KPtBi (space group Cmcm) by r2SCAN+rVV10 => bulk modulus B$_{0}$ 28 GPa
Cs$_{3}$Ta$_{14}$W$_{8}$Sn$_{2}$Sb$_{4}$ (space group C2/m) by r2SCAN+rVV10 => net spin moment 0.00 μB/atom
Sc$_{3}$WN$_{5}$ (space group R$\bar{3}$) by r²SCAN => elastic shear modulus 50 GPa, Young's modulus E 131 GPa
Y$_{3}$IrO$_{6}$ (space group R$\bar{3}$) by the study of doping limits (r2SCAN, against HSE06's band edges) => p-type doping limit above the VBM -1.34 eV, E$_{C}$ − E$_{F}$ at the n-type doping limit 2.89 eV
ScS (space group P6$_{3}$/mmc), (10$\bar{1}$0) surface plane by PET-MAD, on structures that it relaxed and DFT didn't (remark: on (10−10), with the saddle 0.34 eV below the gas) => E$_{a}$(NH$_{3}$(g) dissociative adsorption, MLIP//MLIP) 0.00 eV
FeCo$_{2}$Zn (space group Fm$\bar{3}$m), (1 1 0) surface plane by RPBE => adsorption energy of atomic hydrogen at the GGA-RPBE level -0.56 eV, adsorption energy of atomic nitrogen at the GGA-RPBE level -0.65 eV, RPBE adsorption energy of H relative to that of N 0.09 eV
Sc$_{2}$RuAl$_{3}$ (space group P6$_{3}$/mmc), (11$\bar{2}$0) surface plane by r²SCAN => electron work function 3.94 eV
Li$_{2}$Nd$_{2}$Ge$_{3}$ (space group Cmcm), (1 1 2) surface plane by r²SCAN => surface formation energy 0.98 J/m^2